DFT (LDA) gives ordered Ba₀.₅Sr₀.₅Hf₀.₂₅Zr₀.₇₅O₃ [P4mm] (remark: doubtful: it includes the strain energy of another functional's geometry) a mixing energy relative to BaSrHf₂O₆ and BaSrZr₂O₆ in the P4/mmm structure of 0.112 meV per atom.
optB86b-vdW predicts that ordered Ba₀.₅Sr₀.₅Hf₀.₇₅Zr₀.₂₅O₃ [P4mm] (remark: doubtful: it includes the strain energy of another functional's geometry) has a mixing energy relative to BaSrHf₂O₆ and BaSrZr₂O₆ in the P4/mmm structure of 0.124 meV per atom.